DFT results

a-In–Ga–Zn–O with cation ratio In:Ga:Zn = 1:2:1, O atom (bonded to 2 In and 2 Ga at 2.00 to 2.30 Å), defect-free, quenched sample 8 | DFT (r2SCAN) (remark: such values missed their lab check; a learned potential made the glass) | ¹⁷O C_Q 2.74 MHz | EFG asymmetry parameter η 0.26
monoclinic ZrO2 in P21/c, F on O's site next to Ti on Zr's site, charge 0, spin 1/2, on the O site with 3 Zr at a mean 2.09 Å, about C1 symmetry, nucleus: Zr with 7 O at 2.07 to 2.26 Å, 3.41 Å from the atom with the most spin | hybrid DFT (HSE06) (remark: hardly checked against measurements for such a metal; the isotropic part is numerically unsure by about 3 MHz; the isotropic part lacks core polarization) | smallest-magnitude principal value of the ⁹¹Zr hyperfine tensor -3.40 MHz | intermediate-magnitude principal value of the ⁹¹Zr hyperfine tensor -3.91 MHz | zirconium-91 principal hyperfine coupling (largest in magnitude) -4.24 MHz
Si(110), with one H on each top Si atom, etch step (*Si)(*SiH)2SiCl + HF(g) → (*Si)(*SiH)SiClF + *SiH2 (HF breaking the Si-Si chain bond), 1.25 nm² cell | HSE06-D3(BJ)//r²SCAN+rVV10 with a ωB97M-V cluster correction (remark: r2SCAN+rVV10 missed its lab check on barriers) | forward barrier from the adsorbed state 2.35 eV | transition-state energy minus the sum of the isolated reactant energies 2.14 eV | reverse barrier 2.00 eV
α-quartz SiO2 in P3221, Cd on Si's site, charge +2, spin 2, about C2 symmetry, nucleus: Si with 4 O at 1.60 to 1.63 Å, 3.59 Å from the atom with the most spin, mean of 2 alike | hybrid DFT (HSE06) (remark: a lower, rearranged state exists; the ground state is unsure; the isotropic part lacks core polarization) | smallest-magnitude principal value of the ²⁹Si hyperfine tensor 0.61 MHz | intermediate-magnitude principal value of the ²⁹Si hyperfine tensor 0.96 MHz | ²⁹Si principal hyperfine coupling constant of largest magnitude 0.98 MHz
CSi in P63mc, no. 186, 6H polytype, in tension along [0001], other stresses relaxed | RPBE (remark: not checked against measurements) | critical engineering strain εc at peak tensile stress 15 %
pristine monoclinic HfO2(-111), one impact of a neutral 25 eV Xe atom, incident along the normal, aimed at a point 0.1 Å from the highest Hf atom, on a line that passes 1.69 Å from O at the top and 0.10 Å from Hf 0.9 Å below the top, slab at 0 K, at the moment of the greatest force on the projectile | r²SCAN molecular dynamics (remark: one trajectory, not a mean) | force on the incident particle 50.6 eV/Å | distance from the impinging particle to its closest hafnium neighbor 1.89 angstrom | projectile depth coordinate measured from the host's highest atom (positive into the solid) -0.85 angstrom
InGaZnO4 (amorphous, quench rate = 3 K/ps), Ga atom (bonded to 4 O; 3.06 Å from the defect) at an O vacancy with one H 3.4 Å away (charge -1; as H on metal; the missing O was bonded to 2 Ga and 2 Zn; the metals nearest to the vacant site are Zn at 1.3 Å, Zn at 1.6 Å, Ga at 2.3 Å, In at 2.8 Å and Ga at 3.2 Å) | DFT (r2SCAN) (remark: not checked against measurements; a learned potential made the glass; it may ionize in a larger cell; metals trap two of the electrons, and in HSE06 such forms are almost never as stable as charge +1; without the cell's charged background, about 0.2 eV higher per unit of positive charge; with the core hole its sign may differ) | Ga 1s binding energy shift in the initial-state approximation, relative to the Ga mean in the pristine film 0.25 eV | defect-induced initial-state shift in the Ga 1s binding energy of the same atom -0.02 eV
single Co adatom on Ta(110) with Ru in a quarter of its top layer | r²SCAN+rVV10 (remark: the added element's arrangement is assumed) | ΔEex (exchange with a surface atom) 0.582 eV
zircon-type O4SiZr, H–Al defect pair (H_{i}–Al_{Si}), charge -1, spin 1/2, about C1 symmetry, nucleus: O with 1 Si at 1.60 Å and 2 Zr at 2.19 to 2.20 Å, 2.19 Å from the atom with the most spin | DD-PBE0 on HSE06 geometries (remark: this charge is never the stable one) | Fermi contact hyperfine coupling a_iso of ¹⁷O 5.21 MHz | uniaxial hyperfine constant b of the oxygen-17 nucleus (A∥ = a + 2b) -2.18 MHz | net unpaired spin inside the atomic Voronoi polyhedron 0.047 electrons
reaction Hf(CH3O)(MeCp)2(CH3)* → Hf(CH3O)(MeCp)2(CH2)* + H* on Hf/N-terminated HfN(100) | rev-vdW-DF2 (remark: this method puts whole depositions too far uphill) | energy of reaction with all species adsorbed separately 0.09 eV
HfO4Zr in Cmmm, no. 65, Cr substitutional on Zr | hybrid DFT (HSE06) | minimum Cr–O interatomic distance in charge state -1 2.04 angstrom | displacement of Cr from the lattice site in charge state -1 0.01 angstrom | minimum Cr–O interatomic distance in charge state -2 2.13 angstrom | displacement of Cr from the lattice site in charge state -2 0.00 angstrom
hydroxylated hexagonal La2O3(0001), with 10.0 OH per nm², surface O atom (bonded to 3 La, and to Al of the adsorbate; 0.7 Å below the adsorbate-free surface's top heavy atom) beside the adsorbed product of the step O-H* + AlEt3 → O-AlEt2* + C2H6, coverage 0.83 per nm² | PBEsol ΔSCF on r²SCAN+rVV10 geometries (remark: its lab check passed, but had no case like this; one of several forms of this termination; the surface is metastable, as it has a lower form; the product may have lower forms; a little less sure, as it converged slowly) | binding energy Eb of the oxygen 1s level with respect to the vacuum level of the surface without adsorbates (calibrated to one measured line) 532.90 eV
tetragonal O3SrTi, Tc substitutional on Ti, net spin 1 μB at charge +2 and 2 μB at charge +1 | DD-r²SCAN (remark: depends on the cell's size; may include a distortion of the host itself; such values missed their lab check) | E(q = +2, Req of q = +1) − E(q = +2, Req of q = +2) 0.90 eV | Huang–Rhys factor for lattice relaxation after the charge-state change +1 → +2, evaluated in charge state +2 23 | effective phonon energy at charge +2, +2/+1 configuration coordinate 31 meV | E(q = +1, Req of q = +2) − E(q = +1, Req of q = +1) 0.93 eV | Huang–Rhys factor for lattice relaxation after the charge-state change +2 → +1, evaluated in charge state +1 23 | effective phonon energy at charge +1, +2/+1 configuration coordinate 32 meV
surface-fluorinated wurtzite ZnO(10-10), θ(F) = 11.9 nm⁻², ligand transfer F* + SiF3Cl → Cl* + SiF4, which hands Cl to a top Zn atom (originally bonded to 4 F and 1 O), 1.34 nm² cell | RPBE//r²SCAN+rVV10 (remark: not checked against measurements; other bonds change too; the product has a lower form; the surface is metastable, as it has a lower form) | energy of reaction between the separated reactants and the separated products 0.31 eV | reaction energy of the product desorption step -0.27 eV
the aqueous cleavage of the Ge-O bond of Ge(OH)-OGeOH (a cluster model of GeO) by F⁻, 3 further explicit waters, etchant at 1 mol/L, associative path | ωB97M-V/SMD//B3LYP-D4 (remark: this method missed its lab check; the change with temperature is unreliable; counts from a minimum that may not be reached) | Gibbs energy of activation at 80 °C taken as the largest increase from the reactants or any preceding minimum on or off the reaction path 63.3 kJ mol⁻¹ | lg(k/s⁻¹) per bond from Eyring theory at 80 °C and c(etchant) = 1 mol/L 3.5
diamond (C), O–Ge defect pair (O_{C}–Ge_{C}), charge +1, spin 1/2, about Cs symmetry, nucleus: C with 4 C at 1.50 to 1.55 Å, 1.5 Å from the atom with the most spin | DD-PBE0 on HSE06 geometries | ¹³C Fermi contact term a -22.1 MHz | b(¹³C) (where A∥ = a + 2b) -0.87 MHz | net unpaired spin inside the atomic Voronoi polyhedron -0.005 electrons